Simulation summary

trigonal HfPt3S8 [P-3m1], -3% (0001) biaxial strain; MACE-MPA-0+D3(BJ) (machine-learned potential); softest optical mode frequency at q = 0 (negative if unstable) 15.35 1/cm
monoclinic AlScN2 [C2/m]; r²SCAN; softest optical mode frequency at q = 0 (negative if unstable) 179.9 1/cm
ScGe [Cmcm], +4.5% shear strain between [001] and [100]; r²SCAN; softest optical mode frequency at q = 0 (negative if unstable) 114.7 1/cm
tetragonal TiVNb6 [P4/mmm]; PET-MAD-S 1.6 (machine-learned potential); softest optical mode frequency at q = 0 (negative if unstable) 101.7 1/cm